DFT results

PBEsol run on O3-type CrNaO₂, fluorine replacing oxygen (F_{O}), substitution level 1/14 (remark: not the ground state) finished: total spin moment m_s of the cell = 22 μ_B, maximum site-projected spin moment = 2.593 μ_B
PET-OMAD-S+D3(BJ) (machine-learned potential) run on AlGa₂Sb₃ in P3m1, neutral aluminum self-interstitial (Alᵢ), vs. pure elements, 24 atoms/cell finished: E_f = 1.3 eV
HSE06 run on ScInCu₂O₄ in P-3m1, (11-20) surface plane, d_slab = 8.1 Å finished: calculated minimum vertical band gap = 1.760 eV
PET-OMat-S (machine-learned potential) run on MgSb₂O₆ in P4₂/mnm, (1 0 0) surface plane, d_slab = 7.0 Å finished: E_surf = 1.1 J/m^2
PBE+rVV10L run on Ca2SnO4 in Pbam, (010) surface, 9.7 Å film (remark: doubtful: it includes the strain energy of another functional's geometry) finished: E_surf = 1.4 J/m^2
PBE run on c-Si, (0 0 1) surface plane, 13.6 Å layer with hydrogen surface passivation finished: EA = 3.9 eV
LDA run on Hg₃SeTe₂ in P3m1, (11-20) surface plane, d_slab = 6.8 Å (remark: doubtful: it includes the strain energy of another functional's geometry) finished: E_surf = 0.4 J/m^2
r²SCAN+D3(BJ) run on PbZrBr6 in P312, sheet, 2 layers finished: ionization energy = 7.2 eV
HSE06 run on SnPbS₂ in P2₁/m (remark: doubtful: the cells may differ in a second way, such as a distortion that only some of them made, so their differences needn't come from the stated change) finished: calculated minimum vertical band gap = 1.295 eV
PBE run on La3InC in Pm-3m, S substituting for C, 25% S finished: electronic density of states near the Fermi level (within about 0.4 eV) = 0.651 states/eV per atom
PBE run on YGa2 in P6/mmm, (11-20) surface, 6.3 Å film finished: ⟨d_NN⟩ = 2.735 Å, z_max − z_min of the slab's atomic positions = 4.631 Å, shortest interatomic distance d_min = 2.536 Å
PBE+D3(BJ) run on In2SeS in P-6m2, N substituting for S, 1 in 8 finished: lattice parameter a = 3.937 Å, length of lattice vector c = 16.30 Å, mean dopant–neighbour distance over the 3 closest atoms = 2.160 Å, relative variation of the volume per atom = -2.412 %
PBE run on GaB₅As₆ in Cm, germanium replacing arsenic (Ge_{As}) (site 5 of 6), substitution level 1/18 finished: ΔE_sub = 0.5 eV
PBEsol run on anatase-type ZrO₂, (1 1 0) surface plane, d_slab = 5.7 Å finished: E_surf = 1.4 J/m^2 [observed: ZrO2 (monoclinic, P21/c): mean surface energy 2.9 J/m² (surface enthalpy, hydrated surface, averaged over facets, calorimetry on nanoparticles)]
PBE run on L10 PtNi in P4/mmm, (1 0 1) surface plane, d_slab = 8.7 Å finished: ⟨d_NN⟩ = 2.621 Å, z_max − z_min of the slab's atomic positions = 6.495 Å, shortest interatomic distance d_min = 2.614 Å
EAM (force field) run on AuPtAg in C2/c finished: shear modulus (VRH average) = 40.55 GPa, E_VRH = 113.1 GPa, highest phonon frequency at q = 0 for the cell used in the calculation = 195.9 cm-1, energy relative to the composition-weighted average of Ag₂Au and Pt₂Au in their C2/c forms = 105.5 meV/atom, ν_H = 0.394, aggregate compressional wave velocity V_P = 3.644 km/s